Crystal	Symmetry	System	Method	Unit-cell parameter a [angstrom]	Lattice parameter b [angstrom]	c-axis length [angstrom]	Crystal density [g/cc]	Average nearest-neighbor distance [angstrom]	d_min(Zn–first shell) [angstrom]
ordered Mg0.75Zn0.25O	Cmmm, no. 65	under uniaxial strain of +0.5% in the [100] direction	DFT-PBE	6.065	8.520	3.023	4.301	2.120	2.155